Simulation summary

HSE06-D3(BJ)//r²SCAN+rVV10 predicts that the reaction O-W(NtBu)2(NMe2)* + H2O → O-W(NtBu)2(OH)* + HNMe2 (co-reactant's ligand exchange; following O-H* + W(NtBu)2(NMe2)2 → O-W(NtBu)2(NMe2)* + HNMe2; the grafted W is bonded to one O of the surface) on α-cristobalite SiO2(101) with 4.9 single silanols per nm² (1.63 nm² cell) (remark: r2SCAN+rVV10 missed its lab check on barriers) has an Ea from the adsorbed state of 0.67 eV, an ETS − E(separated reactants) of -0.06 eV, a reverse barrier from the adsorbed products of 0.64 eV and an overall energy barrier including desorption (largest rise from any state to a later one) of 0.91 eV. LAK on r²SCAN geometries gives an In atom (bonded to 5 O; to 6 O without the defect; 2.41 Å from the defect) at an O vacancy holding one H (charge +1; as H on metal; the missing O was bonded to 2 In and 1 Ga; nearest metals Ga at 1.9 Å, In at 2.4 Å, In at 2.9 Å, Zn at 3.3 Å and Zn at 4.0 Å) in underdense amorphous InGaZnO4 of density 4.75 g/cm³ (remark: such values missed their lab check, which had only other elements; a learned potential made the glass) a ¹¹⁵In C_Q of 207 MHz.